compound; symmetry; case; method; remark; result; experimental value
W2MoCrC4; Pmm2; -; r²SCAN; -; DOS within ~0.4 eV of E_F 0.225 states/eV per atom; -
CdZnTe2; R3m; -; HSE06@PBE; -; "calculated maximum bandgap in the neighbourhood of the Fermi energy 1.434 eV; calculated energy gap between occupied and unoccupied states 1.434 eV"; -
CaHF; F-43m; La substituting for Ca, 1 in 8; WC; -; "total spin magnetic moment of the cell 1 Bohr magnetons; highest spin moment of any atom 0.258 Bohr magnetons"; -
In3GaN3As; Pm; -; r²SCAN; -; "unit-cell parameter a 6.101 Å; b-axis lattice constant 3.573 Å; unit-cell edge length c 6.303 Å; interaxial angle β in the conventional cell 90.29 deg"; -
Hg5Se2Te3(100) surface; Imm2; d_slab = 9.2 Å; PBE; -; "mean nearest-neighbour (NN) spacing 2.702 Å; film thickness measured between the outermost atomic centers 7.709 Å; shortest nearest-neighbor distance 2.639 Å"; -
In3PAs2; P3m1; -; WC; -; calculated energy gap between occupied and unoccupied states 0.000 eV; -
HfSiC2; R3m; (11-20) surface, 5.0 Å film; MACE-MPA-0+D3(BJ) (machine-learned potential); -; surface energy per unit area 1.6 J/m^2; -
bcc Mo(001) surface; -; d_slab = 6.3 Å; r²SCAN; -; DOS within ~0.2 eV of E_F 1.292 states/eV per atom; -
ThCoSi3(100) surface; I4mm; d_slab = 8.3 Å; r²SCAN; -; DOS within ~0.2 eV of E_F 0.348 states/eV per atom; -
Ti2Al2CN; Imm2; -; PET-MAD-S 1.6 (machine-learned potential); -; formation enthalpy -0.7 eV/atom; -
H4MnO2Br2; C2/m; -; HSE06; -; highest spin moment of any atom 4.595 Bohr magnetons; -
MoPt; -; (100) thin film, ~9 Å slab cut parallel to {0001} of the hexagonal parent structure, with Ni occupying the outermost Mo sites; PBE; -; "DOS within ~0.2 eV of E_F 1.163 states/eV per atom; spin polarization P close to the Fermi level -8.89 %; highest spin moment of any atom 0.148 Bohr magnetons"; -
Sb6S2Se3Te4; P1; I-on-Te substitution (site 4 of 4), substituted fraction x = 1/8; r²SCAN; doubtful: it includes the strain energy of another functional's geometry; ΔE_sub 0.2 eV; -
Li2Ag; R3m; -; PBE; -; "unit-cell parameter a 2.964 Å; unit-cell edge length c 20.82 Å; ρ 3.829 g/cm^3; mean nearest-neighbour (NN) spacing 2.797 Å; shortest nearest-neighbor distance 2.797 Å"; -
In4Ga4Se6TeS; Amm2; -; PBEsol; -; DOS within ~0.4 eV of E_F 0.069 states/eV per atom; -
fcc Al(001) surface; -; d_slab = 22.2 Å; PBE; -; vacuum work function 4.3 eV; work function 4.41 eV (fcc, (001) face)